HSE06 run on KGaSe2 [C2/c], (001) surface, 16.1 Å film finished: ionization potential = 5.93 eV